Simulation summary

We ran r²SCAN+SOC on Zr2SnPtS8 in C2/c (remark: doubtful: it includes the strain energy of another functional's geometry) and found that its formation energy per atom is -1.08 eV per atom.
When ZrSiC<sub>2</sub> in P6<sub>3</sub>mc is calculated with DFT-PBEsol, the conduction-band effective mass is 0.47 m₀.
We ran DFT-r2SCAN on a two-dimensional crystal of titanium(IV) telluride (ε<sub>biax</sub> = +2.4% in plane) and found that its D(E) averaged from about 0.2 eV below to about 0.2 eV above E<sub>F</sub> is 0.353 states/eV per atom.
We ran SevenNet-l3i5 (machine-learned potential) on SnTi<sub>2</sub>Sr<sub>3</sub>O<sub>9</sub> in P4/mmm ((001) plane strained biaxially by +3%) and found that its strain energy is 21.90 meV atom⁻¹ and its average in-plane stress (tensile positive) is 8.669 GPa.